Within GGA-PBEsol, Hf$_3$Pt [Pm$\bar{3}$n] is found to have a volume of 18.9 Å³/atom.
Within rSCAN, AgBi$_2$S$_3$Cl [P2$_1$/m] (+2% biaxial (001) strain at constant perpendicular cell length) is found to have a mean electron mass of 0.32 m_e.
MgCdZn$_4$O$_6$ [P3] (+3% equibiaxial strain in (0001)) was studied in evGW@r2SCAN, where its theoretical band gap equals 3.24 eV.
Within AM05, AuZn$_5$ [F$\bar{4}$3m] is found to have a volume of 14.5 Å³/atom.